DFT results

Task: estimate the HSEsol result for BaMg2AuAg in I4mm, No. 107.
Answer: density of states N(E) averaged over approximately EF ± 0.2 eV 0.439 states/eV per atom

Task: estimate the HSE result for a (001)-oriented surface of Y3Te2S2 in C2/m, No. 12 (21.5 Å film).
Answer: density of states N(E) averaged over approximately EF ± 0.2 eV 0.236 states/eV per atom

Q: What does MS-PBEl give for a (001)-cut slab of Ta3Mo4 (about 11 Å thick ({100} on the underlying cubic axes))?
A: The density of states N(E) averaged over approximately EF ± 0.2 eV is 1.508 states/eV per atom.

Task: estimate the optB88-vdW result for a (001)-oriented surface of Sr3Au2Sn2 in C2/m, No. 12 (15.1 Å film).
Answer: density of states N(E) averaged over approximately EF ± 0.2 eV 0.817 states/eV per atom

Q: What does HISS+SOC give for the (001) surface of Ta2Ru in I4/mmm (19.3 Å film)?
A: The density of states N(E) averaged over approximately EF ± 0.2 eV is 0.636 states/eV per atom.

Q: What does HISS give for a (100)-oriented surface of YbFe2Ge2 in I4/mmm, No. 139 (5.8 Å film)?
A: The density of states N(E) averaged over approximately EF ± 0.2 eV is 0.266 states/eV per atom and the near-EF spin polarization is -1.89 %.

Task: estimate the r²SCAN result for a (100)-oriented surface of Zr3CP in Cmcm, No. 63 (3.4 Å film).
Answer: density of states N(E) averaged over approximately EF ± 0.2 eV 0.976 states/eV per atom

Q: What does r²SCAN give for a (001)-oriented surface of CrRh2 in I4/mmm, No. 139 (11.0 Å film)?
A: The density of states N(E) averaged over approximately EF ± 0.2 eV is 1.113 states/eV per atom.